DFT results

With r2SCAN, we obtain for LiGaAl2O5 (space group Ima2) a crystal density of 3.73 g/cm^3, an energy above the convex hull of competing phases of 154 meV atom⁻¹ and a cohesive energy (E_coh) of 5.55 eV atom⁻¹.
With r2SCAN, we obtain for the Gd-Mn-Cu compound GdMnCu₄ (space group Cmmm) a crystal density of 8.39 g/cm^3, an energy above the convex hull of competing phases of 9 meV atom⁻¹, a cohesive energy (E_coh) of 3.96 eV atom⁻¹ and a total DOS at the Fermi energy of 0.49 per eV per atom.
With r²SCAN+rVV10, we obtain for the Na-Ba-Hg-Bi compound NaBaHgBi (space group F-43m) a crystal density of 7.20 g/cm^3, an energy above the convex hull of competing phases of 9 meV atom⁻¹ and a cohesive energy (E_coh) of 2.40 eV atom⁻¹.
With r2SCAN, we obtain for Mg₄GeS₅ (space group R-3m) a crystal density of 3.02 g/cm^3, an energy above the convex hull of competing phases of 70 meV atom⁻¹ and a cohesive energy (E_coh) of 3.89 eV atom⁻¹.
Calculations on the Ho-Sc-Fe compound HoSc₂Fe₉ (space group R-3m) with r2SCAN yield a crystal density of 7.18 g/cm^3, an energy above the convex hull of competing phases of 12 meV atom⁻¹ and a total DOS at the Fermi energy of 0.60 per eV per atom.
With r2SCAN, we obtain for PON (space group P41) a crystal density of 2.76 g/cm^3, an energy above the convex hull of competing phases of 16 meV atom⁻¹ and a cohesive energy (E_coh) of 4.92 eV atom⁻¹.
With r2SCAN, we obtain for KMgPO₄ (magnesium potassium phosphate) (space group P2₁) a crystal density of 2.59 g/cm^3, an energy above the convex hull of competing phases of -24 meV atom⁻¹ and a cohesive energy (E_coh) of 5.19 eV atom⁻¹.
Calculations on K₄Hf₂(O₂)F₁₀ (space group C2/m) with r²SCAN+rVV10 yield a crystal density of 4.72 g/cm^3, an energy above the convex hull of competing phases of 48 meV atom⁻¹ and a cohesive energy (E_coh) of 5.19 eV atom⁻¹.